We ran r2SCAN0 on Ti4O7 [P-1] and found that its spin moment of Ti is 0.69 μB.
We ran r2SCAN+D3 on L10 RhTi and found that its spin moment of Ti is 0.26 μB.
When CdI2-type TiCl₂ is calculated with RPBE, the spin moment of Ti is 1.35 μB.
When InTiPd₂ [Fm-3m, no. 225] is calculated with BLYP, the spin moment of Ti is 0.00 μB.